{"compound": "CaPS3", "space_group": "#14", "system": "substitutional germanium impurity at the phosphorus site, 1 in 8", "method": "r2SCAN", "total spin magnetic moment of the cell [Bohr magnetons]": 1, "maximum site-projected spin moment [Bohr magnetons]": 0.093}
{"compound": "Zn3Mo2O9", "space_group": "P21/m", "system": "Ag substituting for Mo (site 2 of 2), 1 in 4", "method": "r²SCAN+rVV10", "total spin magnetic moment of the cell [Bohr magnetons]": 1, "maximum site-projected spin moment [Bohr magnetons]": 0.379}
{"compound": "BiAl2SbO8", "space_group": "#65", "system": "substitutional mercury impurity at the aluminum site, 1 in 4", "method": "r²SCANh", "remark": "doubtful", "total spin magnetic moment of the cell [Bohr magnetons]": 0.001, "maximum site-projected spin moment [Bohr magnetons]": 0.000}
{"compound": "ZnSnS2", "system": "substitutional copper impurity at the zinc site in a sheet, 1 in 8", "method": "AM05", "total spin magnetic moment of the cell [Bohr magnetons]": 0.991, "maximum site-projected spin moment [Bohr magnetons]": 0.186}